DFT results

r2SCAN+rVV10 run on α-cristobalite SiO2 (101) with silanol number α_OH = 4.9 nm⁻² (single silanols), C atom (in a molecule with no bond to the surface; bonded to 3 C and Ir) of intact adsorbed (1,5-cyclooctadiene)(ethylcyclopentadienyl)iridium, coverage 0.61 per nm² finished: shortest C–C bond length = 1.42 angstrom, max. C-C bond distance = 1.50 angstrom, C-Ir bond distance = 2.29 angstrom, vertical offset Δz from the highest non-H atom of the pre-adsorption surface = 2.4 angstrom
r2SCAN+rVV10 run on bare diamond(100), with symmetric dimers (2×1), surface C atom (bonded to 3 C, and to O of the adsorbate; 0.1 Å above the adsorbate-free surface's top heavy atom; one of 2 alike) beside reacted acetic acid (split into C2H3O2 (on C) and H (on C)), coverage 0.99 per nm² (remark: other products may be lower) finished: shortest C–C bond length = 1.53 angstrom, max. C-C bond distance = 1.56 angstrom, distance from surface C to the bonded O atom of the adsorbate = 1.45 angstrom
r2SCAN+rVV10 run on hydroxylated α-Al2O3(0001) surface with 15.3 bridging OH groups per nm², C atom (bonded to 3 C; 3.8 Å above the adsorbate-free surface's top heavy atom) of intact adsorbed Mg(EtCp)2, coverage 0.73 per nm² (remark: partly dissociated, with a bond stretched by over 18%) finished: shortest C–C bond length = 1.40 angstrom, max. C-C bond distance = 1.50 angstrom